Crystal; Symmetry; System; Method; Remark; Result
monoclinic MnIr5; P2/m, #10; (001) face; RPBE; -; "E_ad of H using RPBE -0.23 eV; ΔE_ads(CO) at the RPBE level -1.653 eV; relative adsorption energy E_ad(H) − E_ad(CO) at the RPBE level 1.42 eV"
cubic CuSn4S8; F-43m, #216; (111) face; RPBE; -; E_ad of H using RPBE 0.12 eV
rhombohedral Rh3Te8; R-3, #148; (10-11) face; RPBE; -; "E_ad of H using RPBE -0.17 eV; E_ad of O using RPBE 1.63 eV; ΔE_H* − ΔE_O* (RPBE) -1.80 eV"
orthorhombic Hg2BeTe3; Cmc2_1, #36; (100) face; RPBE; -; E_ad of H using RPBE 1.22 eV
MAX-phase Ta2GaC; -; -; RPBE; -; "E_ad of H using RPBE -0.98 eV; E_ad of N using RPBE -2.14 eV; ΔE_H* − ΔE_N* (RPBE) 1.161 eV"
Cu4InP10; R3m; (10-11) surface; RPBE; -; E_ad of H using RPBE -0.72 eV
α-ThSi2-type lanthanum digermanide; -; (105) face; RPBE; -; E_ad of H using RPBE 0.09 eV
Heusler Co2FeSn; Fm-3m, #225; (110) face; RPBE; -; E_ad of H using RPBE -0.559 eV
MgRuB; Fddd; -; RPBE; −0.84 eV on another face; E_ad of H using RPBE -0.638 eV
BaCoO2; Cmcm; (010) surface; RPBE; -; "E_ad of H using RPBE 0.07 eV; E_ad of O using RPBE 0.93 eV; ΔE_H* − ΔE_O* (RPBE) -0.86 eV"
CsAuZn2; R3m; (0001) surface; RPBE; relaxed again to a c axis 6% longer than its try's; E_ad of H using RPBE 0.202 eV
orthorhombic BaMg5Cu2; Immm, #71; (103) face; RPBE; -; "E_ad of H using RPBE -0.271 eV; ΔE_ads(CO) at the RPBE level -0.62 eV; relative adsorption energy E_ad(H) − E_ad(CO) at the RPBE level 0.35 eV"